First-principles data

r2SCAN-D4/SMD//B3LYP-D4 gives the aqueous reaction of the HF2⁻ ion with Ti(OH)3-NHTi(OH)3 (a model cluster for the oxidised surface of titanium nitride) that breaks the Ti–N bond (microsolvated by 3 extra waters, 1 mol/L etchant, metal binds the entering ligand first) (remark: this method missed its lab check; the change with temperature is unreliable; the metal has fewer neighbors than in many solids, so may react far more easily than its film; the metal may hold too few waters; ωB97M-V's barriers on metals are below measured ones; forms with a further bridge, which can be much lower, were left out) a log10 of the Eyring rate per bond in s⁻¹ (80 °C, 1 mol/L of etchant) of 11.5.
LDA gives La-doped polar orthorhombic Hf0.5Zr0.5O2 (Pca2₁) with La on 12.5% of cation sites and charge-compensating vacancies on 3.12% of O sites ((001) layer under equibiaxial strain of +2%, one Hf14Zr14La4O62 special quasi-random cell, domain-wall-free switching through Pbcm with oxygen displaced across the cation layers) (remark: not checked against measurements; the polar phase is strongly distorted; includes an atom's hop to another site) a switching barrier of 165.8 meV per formula unit, an energy of the reversed state relative to the start, with the dopants left in place of 48.4 meV per formula unit and a spontaneous polarization (half the charge switched along c) of 76.7 μC/cm².